DFT results

formula; case; functional; remark; result
CHF3 on Ru(0001) bearing a (2×2) quarter layer of O at hcp sites; not dissociated, surface concentration 0.99E14 cm-2; r²SCAN+rVV10; -; "Q_Bader(adsorbate), net -0.02 e; adsorbate-induced work function change -0.18 eV"
EtSH adsorbed on amorphous InGaZnO4 with 6.9 OH per nm²; not dissociated, surface concentration 0.86E14 cm-2; r²SCAN+rVV10; "one small patch, and a learned potential made the glass; the surface is metastable, as it has a lower form"; "Q_Bader(adsorbate), net 0.08 e; change in vacuum level on adsorption -0.51 eV"
SiF3_ads on molybdenum (110); -; rev-vdW-DF2; -; "adsorbate net charge from Bader charge analysis -0.60 e; adsorbate-induced work function change, one adsorbate per 1.12 nm² 0.40 eV; top harmonic vibrational frequency of the adsorbed species 858 cm^-1"
Ti(CH3)(NH3)Cp2 adsorbed on N/Ti-terminated TiN(100); -; rev-vdW-DF2; -; "adsorbate net charge from Bader charge analysis 0.03 e; adsorbate-induced work function change, one adsorbate per 1.34 nm² -0.28 eV; top harmonic vibrational frequency of the adsorbed species 3446 cm^-1"
atomic F adsorbed on α-cristobalite SiO2(101) with 4.9 Si-CH3 per nm²; θ = 0.61 nm⁻²; r²SCAN+rVV10; "at best metastable, as a reacted form is lower in r2SCAN+rVV10; a bond of the surface opens"; "Q_Bader(adsorbate), net -0.88 e; change in vacuum level on adsorption 0.19 eV; absolute Hirshfeld spin moment of the adsorbate 0.00 μ_B"
SiH3(NiPr2) adsorbed on OH-terminated amorphous HfO2 (6.7 OH nm⁻²); not dissociated, surface concentration 0.84E14 cm-2; r²SCAN+rVV10; one small patch, and a learned potential made the glass; "Q_Bader(adsorbate), net 0.02 e; change in vacuum level on adsorption -0.35 eV"
IrO(EtCp) adsorbed on Ir(211); -; rev-vdW-DF2; -; "adsorbate net charge from Bader charge analysis -0.34 e; adsorbate-induced work function change, one adsorbate per 1.09 nm² -1.07 eV; top harmonic vibrational frequency of the adsorbed species 3112 cm^-1"
atomic O on O-precovered Rh(111) (11.9 O/nm²); lateral cell area: 1.01 nm²; rev-vdW-DF2; -; "adsorbate net charge from Bader charge analysis -0.66 e; change in work function due to adsorption -0.02 eV; top harmonic vibrational frequency of the adsorbed species 536 cm^-1"
SiCH3* on Co(0001); -; rev-vdW-DF2; -; "adsorbate net charge from Bader charge analysis 0.44 e; adsorbate-induced work function change, one adsorbate per 0.85 nm² -0.66 eV; top harmonic vibrational frequency of the adsorbed species 3027 cm^-1"